Calculated properties

clean Co(0001), recoil ejection of Co from the surface, 50° off-normal (outward) kick at a random open azimuth to the topmost Co with 9 Co-Co bonds to the surface, 8.514 eV, one trajectory, 0.63 nm² cell, 0 K by r2SCAN molecular dynamics => magnetic moment within the Co's atomic spheres (at 15.34 fs) 2.01 μB, magnetic moment within the Co's atomic spheres (at 31.28 fs) 2.13 μB, magnetic moment within the Co's atomic spheres (at 43.98 fs) 2.22 μB, magnetic moment within the Co's atomic spheres (at 57.28 fs) 2.25 μB, magnetic moment within the Co's atomic spheres (at 74.25 fs) 2.31 μB, magnetic moment within the Co's atomic spheres (at 93.28 fs) 2.40 μB